Calculated properties

## a-SiO2 surface at a coverage of 4.1 OH/nm², band of the Si-O stretch of OH bonded to Si (mixed with the motion of the slab's own bonds; 3 modes per cell), A_cell = 1.5 nm²
DFT (PBEsol) results
remark: one small patch, and a learned potential made the glass
d_avg of the bonds involved in the stretching mode: 1.636 Å